When A15 Mo3Al in Pm-3n is calculated with PBEsol, the density of states N(E) averaged over approximately EF ± 0.4 eV is 0.437 states/eV per atom. We ran SOGGA on a silicon-on-germanium substitution (site 1 of 2) in tetragonal ordered La₄Ge₂.₅Sn₀.₅ in I4̄ (substituted fraction x = 1/10) and found that its density of states N(E) averaged over approximately EF ± 0.4 eV is 0.615 states/eV per atom. When a neutral Rh vacancy in VRhSb in F-43m (24-atom cell) is calculated with AM05, the density of states N(E) averaged over approximately EF ± 0.4 eV is 0.801 states/eV per atom, the DOS spin polarization near EF is 67.56 %, the net spin magnetisation per cell is 8.998 μ_B and the largest local magnetic moment (spin contribution) is 1.946 μ_B. When Sn substituting for In (site 3 of 3) in Ca2In8Ga in Cmmm (1 in 24) is calculated with N12, the density of states N(E) averaged over approximately EF ± 0.4 eV is 0.463 states/eV per atom. When a cadmium-on-gallium substitution (site 1 of 2) in tetragonal MgScGa₆ in P4/mmm (substituted fraction x = 1/24) is calculated with HSE06, the density of states N(E) averaged over approximately EF ± 0.4 eV is 0.342 states/eV per atom. When tetragonal ZrTi₆N₇ in I4/mmm is calculated with HSE12s, the density of states N(E) averaged over approximately EF ± 0.4 eV is 0.338 states/eV per atom. We ran r2SCAN on a neutral germanium vacancy (site 5 of 7) in orthorhombic ordered Sn₀.₁₂₅Ge₀.₈₇₅ in Imm2 (32-atom host supercell) and found that its density of states N(E) averaged over approximately EF ± 0.4 eV is 0.173 states/eV per atom. We ran PBEsol on hexagonal ordered Ta₀.₅Nb₀.₅Pd₃ in P6̄m2 and found that its density of states N(E) averaged over approximately EF ± 0.4 eV is 0.510 states/eV per atom, its GH is 95.98 GPa, its Hill Young's modulus EH is 252.9 GPa, its max. Γ phonon freq. (computed cell) is 238.2 cm^-1, its formation energy referenced to the P63/mmc phases of NbPd₃ and TaPd₃ is -0.821 meV per atom and its VRH Poisson's ratio is 0.318. We ran mBEEF on a neutral Cu vacancy in CaCuIn4 in P21/m (24-atom cell) and found that its density of states N(E) averaged over approximately EF ± 0.4 eV is 0.313 states/eV per atom. We ran SCAN+rVV10 on orthorhombic Zr₂Ti₃C₄N in Immm and found that its density of states N(E) averaged over approximately EF ± 0.4 eV is 0.189 states/eV per atom. When a nickel-on-manganese substitution in cubic manganese aluminum in Pm3̄m (substituted fraction x = 1/16) is calculated with r2SCAN, the density of states N(E) averaged over approximately EF ± 0.4 eV is 0.500 states/eV per atom, the DOS spin polarization near EF is -35.81 %, the net spin magnetisation per cell is 48.52 μ_B and the largest local magnetic moment (spin contribution) is 3.428 μ_B. We ran BEEF-vdW on a neutral Pt vacancy (site 3 of 4) in Sc2TiPt9 in P4/mmm (24-atom cell) and found that its density of states N(E) averaged over approximately EF ± 0.4 eV is 0.547 states/eV per atom. We ran rVV10 on a neutral Te vacancy (site 3 of 7) in Nb3WSeTe7 in Cm (36-atom cell) and found that its density of states N(E) averaged over approximately EF ± 0.4 eV is 0.799 states/eV per atom. We ran r2SCAN on a nickel-on-iridium substitution in cubic TiIrCoAl in F4̄3m (substituted fraction x = 1/8) and found that its density of states N(E) averaged over approximately EF ± 0.4 eV is 0.298 states/eV per atom, its DOS spin polarization near EF is 90.77 %, its net spin magnetisation per cell is 9 μ_B and its largest local magnetic moment (spin contribution) is 1.317 μ_B. We ran N12 on a neutral native silicon interstitial in orthorhombic CaLaAgSi₃ in Fmmm (24-atom host supercell) and found that its density of states N(E) averaged over approximately EF ± 0.4 eV is 0.395 states/eV per atom. We ran r2SCAN on a neutral vanadium vacancy in cubic VCrMnSi in F4̄3m (32-atom host supercell) (remark: doubtful) and found that its density of states N(E) averaged over approximately EF ± 0.4 eV is 0.466 states/eV per atom, its DOS spin polarization near EF is -89.29 %, its net spin magnetisation per cell is 21 μ_B and its largest local magnetic moment (spin contribution) is 2.350 μ_B.